compound, symmetry, method, remark, density of states within about 0.2 eV of the Fermi level [states/eV per atom]
monoclinic Hf4InGa, #12, r2SCAN, -, 0.531
cubic Pt7Mg, #225, MS2, doubtful, 1.014
Ni3In2Ag, P6/mmm, SG4, -, 0.790
trigonal TaZrC, #157, r2SCAN, -, 0.634